- Mo at the Σ7 (321)[-111] symmetric tilt grain boundary in fcc Rh, most stable site, one solute atom per 0.81 nm²: r2SCAN shortest Mo-Rh distance from the solute 2.58 Å, Bader charge of the Mo solute 1.08 e, Voronoi volume of the Mo solute 13.3 Å³